Simulation summary

Within RPBE ΔSCF on r2SCAN+rVV10 geometries, a Si atom (in Cl5Si2; bonded to 2 Cl and Si, and to Co of the surface) of reacted Si2Cl6 (split into Cl5Si2 (on Co) and Cl (on Co and Si)) on clean Si-Co-Si trilayer-terminated CoSi2(111) (coverage 0.91 per nm²) (remark: not checked against measurements; other products may be lower) is found to have a core-level Si 2p3/2 binding-energy shift (relative to Si bonded to 3 Cl and Si in gaseous Si2Cl6, after adding the adsorbate-free surface's work function) of -3.21 eV.
The etch step *TaCl3 + *Cl → TaCl4(g) (the Ta is an adatom, and takes Cl from the terrace) on Ta(110) with its terrace covered by 4.9 Cl per nm² (1.23 nm² cell) was studied in rev-vdW-DF2//r2SCAN+rVV10 (remark: not checked against measurements; a higher saddle may lie on the way), where its activation barrier equals 0.42 eV.
Within PBEsol on rescaled r2SCAN geometries, a freestanding [110]-oriented nanowire, 0.55 nm in diameter, of Au (No. 225) (4 atoms per repeat) is found to have a density of states at the Fermi level of 0.293 states/(eV atom).
the gas-phase dissociative electron attachment e⁻ + Ti(OtBu)2 → Ti(OtBu) + OtBu⁻ was studied in PBE0-D3(BJ)//ωB97X-D3(BJ) (remark: not checked against measurements; a ground state's spin is unsure), where its thermochemical threshold energy at 0 K equals 3.42 eV.
A C atom (in CH3Cl2Si; bonded to 3 H and Si) of reacted SiMeCl3 (split into CH3Cl2Si (on Ir and O) and Cl (on Ir)) on p(2×2)-O/Ir(111) (0.25 ML, fcc hollow) (coverage 0.98 per nm²) was studied in PBEsol ΔSCF on r2SCAN+rVV10 geometries (remark: its lab check passed, but had no case like this; other products may be lower), where its core-level C 1s binding energy (from the Fermi level, calibrated to one measured line) equals 283.81 eV.
ZrCo2Si2 (I4/mmm) was studied in r2SCAN + spin-orbit coupling (remark: not checked against measurements), where its ballistic conductance per area (across the (001) plane) equals 0.732 ×10¹⁵ S/m², its ballistic conductance per area (across the (100) plane) equals 0.494 ×10¹⁵ S/m², its ballistic conductance per area (across the (110) plane) equals 0.477 ×10¹⁵ S/m², its ballistic conductance per area (across the (101) plane) equals 0.532 ×10¹⁵ S/m², its ballistic conductance per area (across the (111) plane) equals 0.506 ×10¹⁵ S/m² and its ballistic conductance per area (mean over all planes) equals 0.582 ×10¹⁵ S/m².
Within PBEsol + Boltzmann transport with a constant mean free path, La2Rh2Cd (P4/mbm) (r2SCAN structure) (remark: the same calculation in r2SCAN missed its lab check) is found to have an ordinary weak-field Hall coefficient at 295 K (negative if electron-like) (field along a) of -2.72 ×10⁻¹⁰ m³/C, an ordinary weak-field Hall coefficient at 295 K (negative if electron-like) (field along c) of -5.64 ×10⁻¹⁰ m³/C and an ordinary weak-field Hall coefficient at 295 K (negative if electron-like) (averaged over directions) of -3.69 ×10⁻¹⁰ m³/C.
Within PBE0-D3(BJ)//ωB97X-D3(BJ), the gas-phase dissociative electron attachment e⁻ + AlBrI → AlBr + I⁻ (remark: not checked against measurements) is found to have a thermochemical threshold energy at 0 K of -1.19 eV.